Within r²SCAN+rVV10, a single Ru adatom on Si(100)-(2×1), with one OH and one H on each dimer, and every OH on the same side of the row (reacted surface configurations included) (remark: this method missed its lab check; an atom lies within the surface; it reacts with the surface, and a lower structure may well be missing) is found to have a single-atom adsorption strength relative to the gas-phase atom (higher = more strongly bound) of 5.02 eV.